DFT results

| Crystal | Symmetry | Theory | Conduction-band effective mass [m0] |
|---|---|---|---|
| PbS<sub>2</sub>O<sub>3</sub> | Pbca | r2SCAN+rVV10 | 1.40 |
| Bi(SO3)F | P21/m | r²SCAN | 0.91 |
| Ho(C<sub>2</sub>O<sub>4</sub>)F·4H<sub>2</sub>O | C2/c | r2SCAN+rVV10 | 26.00 |
| C<sub>16</sub>H<sub>12</sub>Cl<sub>2</sub>HgN<sub>4</sub>O<sub>2</sub> | P-1 | r2SCAN+rVV10 | 3.10 |
| vanadium(IV) selenide | P-6m2 | r2SCAN+rVV10 | 1.30 |
| Ra<sub>2</sub>P<sub>2</sub>S<sub>6</sub> | P2<sub>1</sub>/c | r2SCAN+rVV10 | 1.00 |
| Tl<sub>2</sub>H<sub>2</sub>Se | C2/m | r2SCAN+rVV10 | 0.36 |
| V2O3F3 | P1 | r2SCAN+U | 5.20 |
| Na<sub>2</sub>Cu<sub>2</sub>ZrS<sub>4</sub> | C2/m | r²SCAN | 0.51 |
| C<sub>6</sub>H<sub>4</sub>MoN<sub>6</sub>O<sub>8</sub>Zn<sub>2</sub> | I-42m | r2SCAN+rVV10 | 22.00 |
| copper cadmium germanium selenide | Pmn2<sub>1</sub> | r²SCAN | 0.07 |
| K2TbErSe4 | P2/m | r2SCAN+rVV10 | 0.53 |
| trigonal potassium germanium fluoride | - | r²SCAN | 0.67 |
| Na<sub>3</sub>BN<sub>2</sub> | P2<sub>1</sub>/c | r²SCAN | 0.46 |
| K<sub>2</sub>NaZnB<sub>5</sub>O<sub>10</sub> | C2/c | r²SCAN | 0.58 |
| RbNaInF<sub>5</sub> | C2/c | r²SCAN | 0.62 |
| ordered Rb<sub>1.5</sub>Na<sub>0.5</sub>IrO<sub>4</sub> | C2/m | r²SCAN | 7.90 |
| tetrapotassium cadmium hexachloride | R-3c | r2SCAN+rVV10 | 0.54 |
| SrCuAlS<sub>3</sub> | P2<sub>1</sub>/m | r²SCAN | 0.56 |
| ErPtSb | F-43m | r²SCAN | 0.06 |
| Li<sub>2</sub>AgScBr<sub>6</sub> | R3 | r2SCAN+rVV10 | 2.30 |
| strontium gallium sulfide | Fddd | r²SCAN | 0.73 |
| GaSb<sub>4</sub>F<sub>13</sub> | I-4 | r²SCAN | 1.70 |
| FeIn<sub>2</sub>SbO<sub>7</sub> | Imma | r2SCAN+U | 0.27 |